Formula  Symmetry  Method  Result
VSrSi2O6  No. 15  r²SCAN+U  average electron effective mass 0.45 m_0
Ti5FeRh6  Immm  DFT-r2SCAN  net magnetization 0.1 μ_B/atom
Ga6Au2Ca  No. 123  DFT-r2SCAN  volume-normalised absorption cross-section of a small spherical particle in water over 400–700 nm 6.5 μm²/μm³; volume-normalised absorption cross-section of a small spherical particle in water over 700–1350 nm 1.5 μm²/μm³
Bi2Au3K3  No. 166  r²SCAN+rVV10  Pugh's ratio B/G 2.05; P-wave velocity V_P 2.27 km/s; sound velocity v_T (shear mode) 1.24 km/s; Debye velocity 1.38 km/s; Θ_D 132 K; lower limit of lattice thermal conductivity 0.27 W/m-K